* tetragonal Ta4Au [I4/m], -1% isotropic strain within the (110) plane: r²SCAN electronic density of states near the Fermi level (within about 0.2 eV) 0.812 states/eV per atom, strain energy 2.931 meV per atom, avg. in-plane stress (+ = tension) -2.706 GPa
* cubic PtLiAgSb [F-43m]: RPA@r2SCAN ΔEf -0.37 eV/atom
* tetragonal Al3PSb2 [I-4m2], under 3 GPa: GGA-PBEsol average volume per atom 25.0 Å^3/atom
* tetragonal HfV3P2 [I4mm]: WC electronic density of states near the Fermi level (within about 0.2 eV) 0.800 states/eV per atom
* orthorhombic Ni2CuAl3 [Cmmm]: r²SCAN cell parameter a 4.070 Å, cell length b 12.22 Å, length of lattice vector c 2.914 Å, ρ 6.000 g cm⁻³, mean distance to the closest neighbouring atom 2.481 Å
* Ba2GaTaO6 [Fm-3m]: G0W0+BSE Eb^exc of the direct-exciton ground state 1.010 eV, real part of the complex refractive index at 589 nm with excitonic effects 2.114
* tetragonal Na2HgSiS4 [I-42m], ε_[110] = -4.5%, uniaxial: optPBE-vdW (remark: without LO-TO splitting) highest phonon wavenumber at q = 0 (without LO–TO splitting) 518 cm⁻¹
* orthorhombic ordered Mg0.25Hg0.5Zn0.25Te [Pmm2]: HSE effective mass of electrons 0.08 m0
* cubic Cd6Ga2N [Fm-3m]: WC electronic density of states near the Fermi level (within about 0.2 eV) 0.379 states/eV per atom
* tetragonal ordered Hg0.5Zn0.5SnBi2 [I-4]: SevenNet-l3i5 (machine-learned potential) ΔEf 0.09 eV/atom
* tetragonal GaAl2BN4 [I-42m], -1% isotropic strain within the (001) plane: r²SCAN cell parameter a 4.203 Å, length of lattice vector c 8.383 Å, ρ 4.274 g cm⁻³, mean distance to the closest neighbouring atom 1.720 Å, minimum first-shell distance around N 1.613 Å, longest N–neighbour distance in the first coordination sphere 1.613 Å
* tetragonal NaPtPS4 [I4/mcm]: GGA-PBEsol lowest optical phonon frequency at Γ (imaginary shown as negative) 54.00 cm⁻¹, average high-frequency dielectric constant 5.619, zero-frequency electronic refractive index (directional average) 2.370